First-principles data

Calculations on AsSb3Sc6Se2 in C2/m, no. 12 with DFT (PBEsol) (remark: without LO-TO splitting) yield a highest optical phonon frequency at Γ of 246 1/cm.
With PET-MAD-S 1.6 (machine-learned potential), we obtain for Mg5PtRh4 in P4/mmm, no. 123 (remark: without LO-TO splitting) a highest optical phonon frequency at Γ of 342 1/cm.
With PET-OMat-S (machine-learned potential), we obtain for SrLaAuGe in F-43m (remark: without LO-TO splitting) a highest optical phonon frequency at Γ of 125 1/cm.
Calculations on Cu3Ga2Hf2Ni in P3m1, no. 156 with MACE-MPA-0 (machine-learned potential) (remark: without LO-TO splitting) yield a highest optical phonon frequency at Γ of 223 1/cm.
Calculations on MgPb2Se5Sn2 in Imm2, no. 44 with PET-OMat-S (machine-learned potential) (remark: without LO-TO splitting) yield a highest optical phonon frequency at Γ of 201 1/cm.
With DFT (PBEsol), we obtain for CuHf6Zn5 in Immm, no. 71 (remark: without LO-TO splitting) a highest optical phonon frequency at Γ of 206 1/cm.
With MACE-MPA-0 (machine-learned potential), we obtain for Ta2Nb5 in I4/mmm (remark: without LO-TO splitting) a highest optical phonon frequency at Γ of 207 1/cm.
Calculations on Ni3Pd in P4/mmm, no. 123 with DFT (PBEsol) (remark: without LO-TO splitting) yield a highest optical phonon frequency at Γ of 281 1/cm.
Calculations on InIr8 in I4/mmm, no. 139 with MACE-MPA-0 (machine-learned potential) (remark: without LO-TO splitting) yield a highest optical phonon frequency at Γ of 180 1/cm.
Calculations on InSSc2 in R3m, no. 160 with DFT (PBEsol) (remark: without LO-TO splitting) yield a highest optical phonon frequency at Γ of 368 1/cm.
With DFT (PBEsol), we obtain for Cd2MgSTe2 in Cm, no. 8 (remark: without LO-TO splitting) a highest optical phonon frequency at Γ of 334 1/cm.
With DFT (PBEsol), we obtain for Cd2STe4Zn3 in R3m, no. 160 (remark: without LO-TO splitting) a highest optical phonon frequency at Γ of 303 1/cm.